Simulation summary

Calculations on an O atom (neighbours Ga at 1.87 Å (which has 4 O), In at 2.02 Å (4 O), Zn at 2.17 Å (4 O); 1.84 Å from the defect) at an O vacancy (charge +2; the missing O was bonded to 1 In, 2 Ga and 1 Zn; nearest metals Ga at 1.9 Å, Ga at 2.0 Å, Zn at 2.1 Å, In at 2.5 Å and Zn at 3.7 Å) in amorphous InGaZnO4 of low density (5.24 g/cm³) with LAK with a full core hole on r2SCAN geometries (remark: such values missed their lab check; a learned potential made the glass; includes a lasting rearrangement of the glass) yield a shift of the onset of the O K-edge absorption (relative to the same atom without the defect) of 0.04 eV and a shift of the centroid of the O K-edge absorption (relative to the same atom without the defect) of -0.28 eV.